DFT results

With r2SCAN, we obtain for the Si-H pair (Si<sub>Hf</sub>–H<sub>i</sub>) in monoclinic HfO<sub>2</sub> (net spin 0 μB at charge +1 and 1 μB at charge 0) (remark: one charge is never the lowest (negative U); such values missed their lab check) a structural relaxation energy of the q = +1 state from the atomic positions of the q = 0 state of 2.71 eV.